formula	space group	functional	maximum local spin moment [μ_B]
RbMgNiF6	#74	r2SCAN	2.190